Simulation summary

(1 0 0)-oriented AgZn2GaS4 surface (I-42m), 13.7 Å film | r²SCAN+D4 (remark: doubtful: it includes the strain energy of another functional's geometry) | surface energy: 0.90 J/m2